Calculated properties

a substitutional nitrogen impurity (N_O) in amorphous InGaZnO4 prepared by melt quenching at 270 K/ps (O site originally coordinated by three Zn at 1.89, 1.95 and 2.10 Å and one In at 2.17 Å) was studied in HSE06 (remark: a learned potential made the glass; not checked against measurements, and a related check on crystals missed; a single hole may be bound too weakly; one site in one model), where its effective correlation energy U equals -0.45 eV.